{"formula": "PdIn", "sg": "Pm-3m", "xc": "PBE", "net magnetic moment [μB per atom]": 0.00}
{"formula": "tetragonal CuNaTe", "sg": "P4/nmm", "xc": "r2SCAN+rVV10", "net magnetic moment [μB per atom]": 0.00}
{"formula": "1T-GeTe2", "xc": "r2SCAN+D4", "net magnetic moment [μB per atom]": 0.00}
{"formula": "trigonal PbLiI3", "sg": "P3m1", "xc": "r2SCAN+rVV10", "net magnetic moment [μB per atom]": 0.00}
{"formula": "tetragonal Pt2SmB2C", "sg": "P4/mmm", "xc": "r2SCAN", "remark": "4f moments left out", "net magnetic moment [μB per atom]": 0.00}
{"formula": "tetragonal TiSiSe", "sg": "I4/mmm", "xc": "r2SCAN+rVV10", "remark": "the magnetic order is undecided", "net magnetic moment [μB per atom]": 0.06}
{"formula": "trigonal K2B3ON3", "sg": "P321", "xc": "r2SCAN+rVV10", "net magnetic moment [μB per atom]": 0.00}
{"formula": "PdInSn", "sg": "F-43m", "xc": "r2SCAN", "net magnetic moment [μB per atom]": 0.00}
{"formula": "Cu2ZrCl6", "sg": "C2", "xc": "r2SCAN", "net magnetic moment [μB per atom]": 0.00}
{"formula": "tetragonal IrLaGe3", "sg": "I4mm", "xc": "r2SCAN", "net magnetic moment [μB per atom]": 0.00}
{"formula": "Mg9Rh6Pt4Al2", "sg": "I4/mmm", "xc": "r2SCAN", "net magnetic moment [μB per atom]": 0.00}
{"formula": "orthorhombic InBeF3", "sg": "Pbcm", "xc": "r2SCAN+rVV10", "net magnetic moment [μB per atom]": 0.00}
{"formula": "Ca2Pt", "sg": "P-62m", "xc": "r2SCAN", "net magnetic moment [μB per atom]": 0.00}
{"formula": "artroeite (PbAlO2H2F3)", "xc": "r2SCAN+rVV10", "net magnetic moment [μB per atom]": 0.00}
{"formula": "monoclinic RhTeI", "sg": "C2/m", "xc": "r2SCAN+rVV10", "net magnetic moment [μB per atom]": 0.00}
{"formula": "rhombohedral ReNbO6", "sg": "R3", "xc": "r2SCAN+rVV10", "net magnetic moment [μB per atom]": 0.00}